First-principles data

DFT-r2SCAN gives CrB3 (space group R-3m) (same cell size and shape as ReB3) a mean distance to the nearest neighbour of 1.859 Å and a mean distance from the Cr site to its 12 nearest neighbours of 2.326 Å.

vdW-DF2 gives LaCu4In2 (space group I4/mmm) a volume of 20.4 Å³/atom.